DFT results

According to r2SCAN+rVV10, a surface O atom (bonded to 3 Ru, and to Al of the adsorbate; 0.1 Å above the adsorbate-free surface's top heavy atom) beside intact adsorbed AlMeCl2 on Ru(0001) surface with a 1/4 ML p(2×2) oxygen adlayer in hcp hollow sites (0.99 nm⁻² coverage) has a shortest O–Ru bond of 2.07 Å, a maximum O–Ru bond length of 2.19 Å and an O–Al bond length to the adsorbate of 1.77 Å.